- amorphous SiO<sub>2</sub> surface with an OH density of 4.1 nm⁻², MoCl5 adsorbed on a full inhibitor layer of 1,3-diisopropylimidazol-2-ylidene (bound by IiPr + H* → C9H17N2*; 0.7 per nm²), 1.45 nm² periodic slab, gas held at 10 Pa: transition-state theory on HSE06-D3(BJ)//r²SCAN+rVV10 (remark: not checked against measurements; one patch of a glass that a learned potential made; the slab has a lower form; with estimated vibrations) log₁₀ of the equilibrium fractional surface coverage of the undissociated molecule at 400 °C, reactions excluded 0.0
- amorphous Al<sub>2</sub>O<sub>3</sub> surface with an OH density of 7.2 nm⁻², bis(cyclopentadienyl)dihydridomolybdenum adsorbed on a full inhibitor layer of acetylacetone (enol) (bound by Hacac + OH* → C5H7O2* + H2O; 3.6 per nm²), less one molecule per cell,, 1.11 nm² periodic slab, gas held at 10 Pa: transition-state theory on optB88-vdW//r²SCAN+rVV10 (remark: not checked against measurements; one patch of a glass that a learned potential made; the slab has a lower form; with estimated vibrations) log₁₀ of the equilibrium fractional surface coverage of the undissociated molecule at 250 °C, reactions excluded -5.9
- Si(100)-(2×1), with one H on each dimer atom, dimethylbis(methylcyclopentadienyl)hafnium adsorbed, 1.18 nm² cell, gas at 10 Pa: transition-state theory on ωB97M-V//r²SCAN+rVV10 (remark: not checked against measurements; crowded by its periodic images) log₁₀ of the equilibrium fractional surface coverage of the undissociated molecule at 250 °C, reactions excluded -7.2
- Ru(0001) slab carrying a complete H adlayer in the fcc hollows, MoCl5 adsorbed, 1.01 nm² periodic slab, gas held at 10 Pa: transition-state theory on rev-vdW-DF2//r²SCAN+rVV10 (remark: not checked against measurements; another reaction may be faster; crowded by its periodic images; the adsorbed molecule is an ion) log₁₀ of the equilibrium fractional surface coverage of the undissociated molecule at 250 °C, reactions excluded -7.6
- bare Mo(110) surface, HfCl4 adsorbed on a full inhibitor layer of 3-hexyne (bound by hexyne → C6H9* + ½ H2; 3.3 per nm²), less one molecule per cell,, 1.54 nm² periodic slab, gas held at 10 Pa: transition-state theory on optB88-vdW//r²SCAN+rVV10 (remark: not checked against measurements; it binds more strongly between the inhibitors; with estimated vibrations) log₁₀ of the equilibrium fractional surface coverage of the undissociated molecule at 250 °C, reactions excluded -7.2
- a-Si<sub>3</sub>N<sub>4</sub> slab terminated by NH<sub>2</sub> (4.3 nm⁻²) and NH (4.3 nm⁻²), dicarbonyl(methylcyclopentadienyl)(nitrosyl)molybdenum adsorbed on a full inhibitor layer of acetylacetone (enol) (bound by Hacac + NH2* → C5H7O2* + NH3; 3.4 per nm²), less one molecule per cell,, 1.16 nm² periodic slab, gas held at 10 Pa: transition-state theory on optB88-vdW//r²SCAN+rVV10 (remark: not checked against measurements; one patch of a glass that a learned potential made; the slab has a lower form; with estimated vibrations) log₁₀ of the equilibrium fractional surface coverage of the undissociated molecule at 250 °C, reactions excluded -4.9
- clean (100) surface of TiN, (benzene)(1,3-cyclohexadiene)ruthenium adsorbed on a full inhibitor layer of aniline (bound by aniline → C6H6N* + ½ H2; 4.5 per nm²), 1.78 nm² periodic slab, gas held at 10 Pa: transition-state theory on rev-vdW-DF2//r²SCAN+rVV10 (remark: not checked against measurements; with estimated vibrations) log₁₀ of the equilibrium fractional surface coverage of the undissociated molecule at 250 °C, reactions excluded -10.1
- bare W(110) surface, TaCl5 adsorbed on a full inhibitor layer of aniline (bound by aniline → C6H6N* + ½ H2; 2.0 per nm²), 1.48 nm² periodic slab, gas held at 10 Pa: transition-state theory on r²SCAN+rVV10 (remark: not checked against measurements; the inhibitors move aside, over an unknown barrier; with estimated vibrations) log₁₀ of the equilibrium fractional surface coverage of the undissociated molecule at 400 °C, reactions excluded 0.0